First-principles data

hafnon (HfSiO<sub>4</sub>), (B<sub>Si</sub>–P<sub>Si</sub>) defect complex, charge +1, spin 1/2, about Cs symmetry, nucleus: Hf with 8 O at 2.06 to 2.32 Å, 2.32 Å from the atom with the most spin; r2SCAN on HSE06 geometries; net spin on the atom (in its Voronoi cell) -0.007 electrons
diamond-cubic Ge (Fd-3m), Cu<sub>Ge</sub>, at the measured lattice, charge 0, spin 1/2, about Cs symmetry, nucleus: Ge with 4 Ge at 2.45 to 2.47 Å, 6.12 Å from the atom with the most spin, mean of 4 alike; PBEsol on HSE06 geometries (remark: probably depends on the cell's size; sensitive to the k-mesh); net spin on the atom (in its Voronoi cell) 0.013 electrons
diamond cubic Si (Fd-3m), (Se<sub>Si</sub>–F<sub>i</sub>) defect complex, charge 0, spin 1/2, about Cs symmetry, nucleus: Se with 3 Si at 2.41 to 2.42 Å and 1 F at 2.50 Å, part of the defect, 2.42 Å from the atom with the most spin; HSE (remark: probably depends on the cell's size; sensitive to the k-mesh); net spin on the atom (in its Voronoi cell) 0.033 electrons; net s spin on the atom (in its PAW sphere) 0.016 electrons; net p spin on the atom (in its PAW sphere) 0.011 electrons; net d spin on the atom (in its PAW sphere) 0.001 electrons
cubic Y<sub>2</sub>O<sub>3</sub> (Ia-3), (F<sub>O</sub>–Zr<sub>Y</sub>) defect complex, charge -1, spin 1/2, on the Y site with 6 O at a mean 2.28 Å, about C1 symmetry, nucleus: Y with 6 O at 2.24 to 2.39 Å, 3.77 Å from the atom with the most spin; HSE; net spin on the atom (in its Voronoi cell) 0.145 electrons; net s spin on the atom (in its PAW sphere) 0.006 electrons; net p spin on the atom (in its PAW sphere) 0.022 electrons; net d spin on the atom (in its PAW sphere) 0.067 electrons; net f spin on the atom (in its PAW sphere) 0.004 electrons
diamond (C), Os<sub>C</sub>, charge -1, spin 1/2, about C3v symmetry, nucleus: C with 4 C at 1.52 to 1.55 Å, 4.03 Å from the atom with the most spin, mean of 3 alike; r2SCAN on HSE06 geometries; net spin on the atom (in its Voronoi cell) 0.013 electrons
alpha-quartz SiO<sub>2</sub> (P3<sub>2</sub>21), Tc<sub>Si</sub>, charge -1, spin 2, about C2 symmetry, nucleus: Tc with 4 O at 1.93 to 1.97 Å, part of the defect and with the most spin; r2SCAN on HSE06 geometries; net spin on the atom (in its Voronoi cell) 3.222 electrons
monoclinic HfO2 (P21/c), S on O's site next to Si on Hf's site, charge +1, spin 1/2, on the O site with 4 Hf at a mean 2.20 Å, about C1 symmetry, nucleus: Si with 4 O at 1.66 to 1.83 Å and 1 S at 2.18 Å, part of the defect, 2.18 Å from the atom with the most spin; HSE (remark: this charge is never the stable one); net spin on the atom (in its Voronoi cell) -0.005 electrons; net s spin on the atom (in its PAW sphere) -0.001 electrons; net p spin on the atom (in its PAW sphere) -0.002 electrons; net d spin on the atom (in its PAW sphere) -0.001 electrons
3C-SiC (F-43m), Si<sub>i</sub>, 3C polytype, charge +2, spin 1, about C3v symmetry, nucleus: Si with 4 C at 1.81 to 2.00 Å and 1 Si at 2.40 Å, 2.4 Å from the atom with the most spin, mean of 3 alike; PBEsol on HSE06 geometries (remark: the ground state is unsure; the cell is far too small for this state); net spin on the atom (in its Voronoi cell) 0.040 electrons
bixbyite In<sub>2</sub>O<sub>3</sub> (Ia-3), (Mo<sub>In</sub>–Vac<sub>In</sub>) defect complex, charge +1, spin 1/2, on the In site with 6 O at a mean 2.18 Å and the In site with 6 O at a mean 2.19 Å, about C1 symmetry, nucleus: Mo with 6 O at 1.75 to 2.20 Å, part of the defect, 5.45 Å from the atom with the most spin; r2SCAN on HSE06 geometries (remark: this charge is never the stable one); net spin on the atom (in its Voronoi cell) 0.000 electrons
zinc-blende InP (F-43m), B on In's site next to interstitial H, charge 0, spin 1/2, about C3v symmetry, nucleus: P with 4 In at 2.55 to 2.56 Å, 4.02 Å from the atom with the most spin, mean of 3 alike; DD-PBE0 on HSE06 geometries (remark: this charge is never the stable one); net spin on the atom (in its Voronoi cell) 0.025 electrons
α-Al<sub>2</sub>O<sub>3</sub> (R-3c), (Mg<sub>Al</sub>–Cu<sub>i</sub>) defect complex, charge +1, spin 1/2, about C1 symmetry, nucleus: O with 3 Al at 1.87 to 2.08 Å, 1 Cu at 1.94 Å and 1 Mg at 2.08 Å, 1.94 Å from the atom with the most spin; r2SCAN on HSE06 geometries; net spin on the atom (in its Voronoi cell) 0.097 electrons
zinc blende GaAs (F-43m), Ir<sub>Ga</sub>, charge +1, spin 1/2, about C3v symmetry, nucleus: Ga with 4 As at 2.45 to 2.46 Å, 7.02 Å from the atom with the most spin, mean of 3 alike; PBEsol on HSE06 geometries (remark: sensitive to the k-mesh); net spin on the atom (in its Voronoi cell) 0.004 electrons